Compound  Space group  System  Method  Remark  Result
C1 Mo1 O2 Ta2  Pm  constrained to the Ta2MoCN2 lattice  DFT-PBEsol  -  DOS within ~0.2 eV of E_F 0.593 states/eV per atom; unscreened plasma energy averaged over polarisation directions 3.225 eV; direction-averaged ρλ 13.71 10⁻¹⁶ Ω m²
L21 MnFe2Si  -  +0.8% biaxial strain parallel to (110)  DFT-HSE06  -  DOS within ~0.2 eV of E_F 0.332 states/eV per atom; spin polarization near E_F -23.40 %; largest atomic spin magnetic moment 3.701 μ_B
B2 PdCu  Pm-3m  -1.5% biaxial strain in the (111) plane, other dimensions held  DFT (LDA)  -  DOS within ~0.2 eV of E_F 0.950 states/eV per atom; mean Fermi speed 3.205 10⁵ m/s; E(ε) − E(0) 9.083 meV/atom; average in-plane stress (tensile positive) -7.858 GPa
rhombohedral Sb  R-3m  +1% biaxial strain in the (11-20) plane, other dimensions held  HSE12  doubtful: the k-mesh, or the interpolation on it, may be too coarse  DOS within ~0.2 eV of E_F 0.038 states/eV per atom
strontium gold oxide (Sr2AuO4)  I4/mmm  -  r2SCAN+rVV10  -  DOS within ~0.2 eV of E_F 0.073 states/eV per atom
ScZrSi2Bi2  P4mm  -  DFT (LDA)  -  DOS within ~0.2 eV of E_F 0.462 states/eV per atom
sodium ruthenium bromide (Na2RuBr6)  R-3  -  rVV10  -  DOS within ~0.2 eV of E_F 0.592 states/eV per atom; spin polarization near E_F -99.70 %; largest atomic spin magnetic moment 1.358 μ_B
AgZn2Ga  R3m  +2.25% shear strain between [1-100] and [11-20]  DFT-HSE06  -  DOS within ~0.2 eV of E_F 0.270 states/eV per atom; mean Fermi speed 10.22 10⁵ m/s; E(ε) − E(0) 0.659 meV/atom; τ_shear 0.434 GPa
cobalt hafnium silicide (Co2HfSi2)  I4/mmm  shear strain of +1.2% between the [100] and [001] directions  LAK  -  DOS within ~0.2 eV of E_F 0.386 states/eV per atom
D022 VAl3  I4/mmm  +1% (110) biaxial strain, out-of-plane dimension fixed  DFT-HSE06  -  DOS within ~0.2 eV of E_F 0.143 states/eV per atom; E(ε) − E(0) 3.082 meV/atom; average in-plane stress (tensile positive) 3.358 GPa
C1 Ge1 V2  R3m  -  DFT (LDA)  -  DOS within ~0.2 eV of E_F 0.676 states/eV per atom; mean Fermi speed 3.035 10⁵ m/s
scandium tin selenide (Sc2SnSe)  R-3m  -  SCAN+rVV10  -  DOS within ~0.2 eV of E_F 0.692 states/eV per atom; mean Fermi speed 3.138 10⁵ m/s
intermetallic ScTiNi4  F-43m  -  MS1  -  DOS within ~0.2 eV of E_F 0.756 states/eV per atom
ZrInSi2  P4/mmm  -  DFT (LDA)  -  DOS within ~0.2 eV of E_F 0.607 states/eV per atom
intermetallic Sc2HfZn  P4/mmm  -  DFT-PBEsol  -  DOS within ~0.2 eV of E_F 1.028 states/eV per atom; mean Fermi speed 2.186 10⁵ m/s; Voigt–Reuss–Hill shear modulus 43.55 GPa; E_VRH 110.6 GPa; second-order elastic constant C11 129.8 GPa; second-order elastic constant C12 47.69 GPa
La4Mg3Ga  R-3m  -  DFT-r2SCAN  -  DOS within ~0.2 eV of E_F 1.050 states/eV per atom
NbZn2Al  P4/mmm  -  optB86b-vdW  -  DOS within ~0.2 eV of E_F 0.238 states/eV per atom; mean Fermi speed 6.530 10⁵ m/s
strontium platinum tin silicide (SrPtSn2Si)  I4mm  -  LDA+U  -  DOS within ~0.2 eV of E_F 0.276 states/eV per atom
calcium cobalt germanide (CaCo2Ge2)  I4/mmm  constrained to the BaCo2Ge2 lattice  DFT-PBEsol  -  DOS within ~0.2 eV of E_F 0.414 states/eV per atom
L12 VPd3  -  +2.4% biaxial strain parallel to (111)  DFT-PBEsol  not the ground state  DOS within ~0.2 eV of E_F 1.187 states/eV per atom; mean Fermi speed 2.137 10⁵ m/s; spin polarization near E_F 88.62 %; largest atomic spin magnetic moment 1.365 μ_B; E(ε) − E(0) 19.57 meV/atom; average in-plane stress (tensile positive) 8.677 GPa
intermetallic VRh  P2/m  -  optB88-vdW  -  DOS within ~0.2 eV of E_F 0.750 states/eV per atom
HfAuCu4  F-43m  -  optB88-vdW  -  DOS within ~0.2 eV of E_F 0.504 states/eV per atom
C1 Si5  Imm2  at 4.5 GPa  DFT-r2SCAN  -  DOS within ~0.2 eV of E_F 0.053 states/eV per atom
As3 In4 N1  R3m  -  DFT-HSE06  -  DOS within ~0.2 eV of E_F 0.057 states/eV per atom
intermetallic MgIrGa  I4mm  +1% biaxial strain parallel to (001)  DFT-PBEsol  -  DOS within ~0.2 eV of E_F 0.446 states/eV per atom; mean Fermi speed 3.457 10⁵ m/s; E(ε) − E(0) 2.037 meV/atom; average in-plane stress (tensile positive) 1.961 GPa
titanium tantalum carbide (TiTa2C2)  Immm  -  r2SCAN+D3(BJ)  -  DOS within ~0.2 eV of E_F 0.436 states/eV per atom; unscreened plasma energy averaged over polarisation directions 4.582 eV; direction-averaged ρλ 12.23 10⁻¹⁶ Ω m²
intermetallic MgIr2  Fd-3m  -  DFT (LDA)  -  DOS within ~0.2 eV of E_F 0.931 states/eV per atom
intermetallic NbPd  P4/nmm  -  DFT-r2SCAN  -  DOS within ~0.2 eV of E_F 0.751 states/eV per atom; mean Fermi speed 3.777 10⁵ m/s; unscreened plasma energy averaged over polarisation directions 5.157 eV; intraband plasma frequency ω_p (E ∥ ab) 5.579 eV; Drude plasma frequency for light polarized along c 4.188 eV; direction-averaged ρλ 10.08 10⁻¹⁶ Ω m²
intermetallic IrRu  Pmmn  -  DFT-r2SCAN  -  DOS within ~0.2 eV of E_F 0.869 states/eV per atom; unscreened plasma energy averaged over polarisation directions 9.600 eV; direction-averaged ρλ 4.217 10⁻¹⁶ Ω m²
intermetallic Sr3Zn  P4/mmm  -  DFT-PBEsol  -  DOS within ~0.2 eV of E_F 0.906 states/eV per atom; mean Fermi speed 3.481 10⁵ m/s; unscreened plasma energy averaged over polarisation directions 3.171 eV; intraband plasma frequency ω_p (E ∥ ab) 3.063 eV; Drude plasma frequency for light polarized along c 3.376 eV; direction-averaged ρλ 23.49 10⁻¹⁶ Ω m²
C3 Ge1 Si3 Sn1  Amm2  -  vdW-DF-cx  -  DOS within ~0.2 eV of E_F 0.092 states/eV per atom
Ga1 N2 Si1 Ta4  P-6m2  -  TM  -  DOS within ~0.2 eV of E_F 0.383 states/eV per atom